Simulation summary

With HSE03, we obtain for the (100) AgZn<sub>2</sub>BO<sub>4</sub> surface [I-42m, tetragonal] (d<sub>slab</sub> = 11.8 Å) an EA of 5.3 eV.

Calculations on the (0001) surface of V3N2 [R-3c] (9.4 Å film) with r2SCAN meta-GGA yield an average nearest-neighbor distance of 1.912 Å, a distance between the top and bottom atomic planes of the slab of 8.827 Å and a separation of the closest pair of atoms of 1.845 Å.

Calculations on a neutral Ag vacancy (VAg) (next to 11 Ag and 1 P) in Ag<sub>8</sub>P [I4/mmm, tetragonal] (calculated in a cell of 27 atoms) with r2SCAN meta-GGA yield a DOS within ~0.4 eV of E<sub>F</sub> of 0.286 states/eV per atom.

Calculations on the (111) antifluorite magnesium germanide surface [Fm-3m, cubic] (d<sub>slab</sub> = 7.4 Å) with HSE06@PBE yield a computed electronic band gap of 1.2 eV. When bulk Mg2Ge (antifluorite, Fm-3m) is measured, the band gap is 0.54 eV (298 K, indirect).

With MACE-MPA-0 (machine-learned potential), we obtain for AgAu<sub>3</sub>Al<sub>2</sub> [Amm2, orthorhombic] a heat of formation of -0.3 eV/atom.

With PET-OMAD-S (machine-learned potential), we obtain for PdPtGe [P4/nmm, tetragonal] a heat of formation of -0.5 eV/atom.

With HSE06 hybrid DFT, we obtain for Zn substituting for Ga (next to 4 Cu, 4 Ga and 2 Pd) in Pd2Cu3Ga8 [Cmmm] (1 in 16) a substitutional energy of 0.0 eV.

With optB88-vdW, we obtain for a neutral F interstitial (F<sub>i</sub>) in NbSi<sub>3</sub>C<sub>4</sub> [Pm, monoclinic] (calculated in a cell of 32 atoms) a DOS within ~0.4 eV of E<sub>F</sub> of 0.187 states/eV per atom.